Cu and Ti on each other's sites in Ti3Cu3O (Fd-3m) (charge: 0) was studied in r2SCAN, where its energy to exchange two nearby atoms equals 1.42 eV. The carbon–nitrogen anti-site defect pair in tetragonal Ti₂CN (P4/mmm, tetragonal) (charge: 0) was studied in r2SCAN, where its energy to exchange two nearby atoms equals 0.02 eV. Within r2SCAN, Pt and Sr on each other's sites in SrPt4P6 (C2/c) (charge: 0) is found to have an energy to exchange two nearby atoms of 6.36 eV. Bi and Cu on each other's sites in Bi2CuO4 (P4/ncc) (charge: 0) was studied in r2SCAN, where its energy to exchange two nearby atoms equals 2.65 eV.